First-principles data

crystal; symmetry; system; theory; remark; result
initially bare cubic TaN(100), after adsorbing 2.6 F per nm²; -; reaction 1/2 F2(g) → F(surface), 0.77 nm² cell; RPBE//r2SCAN+rVV10; "not checked against measurements; the starting surface has a lower form"; "integral reaction energy at this coverage, averaged from zero coverage -4.32 eV; mean differential reaction energy over the coverage step from 1.3 per nm² to this coverage -4.29 eV"
amorphous In-Ga-Zn-O (In:Ga:Zn = 2:1:3); -; "O atom (neighbours In at 2.16 Å (which has 6 O), In at 2.17 Å (6 O), In at 2.19 Å (5 O), In at 2.20 Å (5 O); 2.98 Å from the defect) at an O vacancy (charge +2; the missing O was bonded to 2 In and 2 Zn; nearest metals In at 2.3 Å, In at 2.6 Å, Zn at 2.7 Å, Zn at 3.0 Å and Zn at 3.1 Å), spectral broadening 1 eV, measured ZnO peak used as the energy calibration standard"; LAK with a full core hole on r2SCAN geometries; "not checked against measurements; a learned potential made the glass"; "maximum cross-section σ_max of the 1st of 3 O K-edge absorption peaks 1.17 Mb; O K-edge absorption cross section at the 2nd of 3 peaks 0.72 Mb; absolute height of the 3rd of 3 oxygen K-edge absorption peaks 0.59 Mb"
a single Ti adatom on monolayer WS2 under 3% of biaxial tension; -; -; PBEsol; "the same calculation in r2SCAN+rVV10 missed its lab check on metal adatoms; a closer site of lower spin may have been missed"; adatom adsorption energy, E_ads = E(slab+atom) − E(slab) − E(atom) -2.667 eV
Si0.5Ge0.5(100)-(2×1), with one H on each dimer atom; -; "etch step (*Ge)(*Si)Si(OH)2 + H2O(g) + H2O(g) → (*Ge)Si(OH)3 + *SiH + H2O(g) (H2O breaking the Si-Si back bond, with a second H2O as the proton's relay; once the site has reacted with 1 H2O), at the Si that starts bonded to O at 1.64, O at 1.65, Si at 2.36 and Ge at 2.41 Å, whose 2.36 Å bond breaks, 1.22 nm² cell"; HSE06-D3(BJ)//r2SCAN+rVV10; "not checked against measurements; one random arrangement of the alloy; other bonds change too"; "reaction energy from separated reactants to separated products -0.70 eV; ΔE_rxn from isolated reactants to adsorbed products (before desorption) -1.98 eV; desorption energy of the gas-phase product 1.28 eV"
ScAl₂; Fd3̄m; free-standing (111) slab, 1.09 nm thick,, 9-atomic-layer slab, Al-terminated on both sides, unrelaxed spacing of 1.64 Å to the subsurface Sc layer; r2SCAN; -; "relaxed interlayer spacing d_1,2 (layers numbered from the top) 1.425 angstrom; relaxed interlayer spacing d_2,3 (layers numbered from the top) 0.713 angstrom; relaxed interlayer spacing d_3,4 (layers numbered from the top) 0.619 angstrom"
Gd-substituted polar orthorhombic HfO₂ with Gd on 6.25% of cation sites and 1.56% of the O sites vacant to compensate it; -; (001) film, -3% biaxial strain, one Hf₃₀Gd₂O₆₃ SQS, lowest-barrier unconstrained switching path found, 32 f.u.; r2SCAN+rVV10; "not checked against measurements; the path passes a structure below both polar states"; switching barrier E_b 25.8 meV per formula unit
the gas-phase reaction Ru(cyclo[CHCHCHCHN])(EtCp) + C6H5OH → Ru(OC6H5)(cyclo[CHCHCHCHN]) + EtCpH; -; "second reactant: a molecular model of a phenolic hydroxyl; surface modeled: an oxidised carbon mask, or a resist; EtCpH: 1-ethylcyclopentadiene"; PBE0-D3(BJ)//ωB97X-D3(BJ); "not checked against measurements; the new group bends back onto the metal, which a surface may not allow"; Δ_rH(298 K) 233.4 kJ mol⁻¹
hydroxylated α-cristobalite SiO₂(101) (single silanols, 4.9 OH/nm²); -; "band of the O-H stretch of weakly hydrogen-bonded OH bonded to Si (the higher in wavenumber of 2 such; 3 modes per cell) at the reacting site before the step O-H* + Si(nPr)(OMe)3 → O-Si(nPr)(OMe)2* + MeOH, 1.6 nm² surface cell"; PBEsol; -; avg. bond length (stretching bonds) 0.979 angstrom
rutile TiO₂ supercell (16 formula units) with 1 Pb substituting for Ti and 2 F for O; -; energetically most favorable arrangement found, stress-free (C2), referred to the ideal rutile cell with a ≤ b; LDA; "the same calculation in r2SCAN+rVV10 missed its lab check; the rutile cell can't hold a distortion that may lower it; the gap is narrow, which makes responses unsure; undoped rutile TiO2 comes out much too soft"; "Δε_soft/ε_ion along a 0.11; fraction of the b-axis ionic permittivity due to the soft mode 0.11; relative contribution of the soft mode to the lattice dielectric constant along c 0.48"
clean (101) facet of anatase-phase TiO₂; -; ordered monolayer of the phosphonic acid C12H24F3O3P (R-PO(OH)2 → RPO3H* + H*, R = 12,12,12-trifluorododecyl, H* on a surface anion), molecules packed at 2.58 per nm², 1 to a cell; rev-vdW-DF2; not checked against measurements; "reaction energy per molecule relative to the uncoated surface and gas-phase molecules (negative = favorable) -3.18 eV; grafting energy per unit area from the vapour onto the ungrafted surface (negative = favourable) -8.2 eV/nm²"
the gas-phase protolysis Mo(CH2CHCH2)4 + CH3OH → Mo(CH2CHCH2)3(CH3O) + CH3CHCH2; -; -; r2SCAN-D4//ωB97X-D3(BJ); the same calculation in ωB97M-V missed its lab check on activation energies; activation enthalpy ΔH‡ at 298 K for the singlet pathway from isolated reactants 39.7 kJ mol⁻¹
adsorbate-free Pd(111); -; "surface Pd atom (bonded to 9 Pd, and to N of the adsorbate; 0.1 Å above the adsorbate-free surface's top heavy atom; one of 2 alike) beside the adsorbed product of the step NH3 → NH2* + H* (NH3 dissociates at a bond to H), 0.95 nm⁻² coverage"; PBEsol ΔSCF on r2SCAN+rVV10 geometries; the product may have lower forms; "Pd 3d5/2 core-level binding energy (CLBE, Fermi-level reference, aligned to one measured peak) 335.45 eV; XPS chemical shift of Pd 3d5/2 from the substrate component 0.37 eV"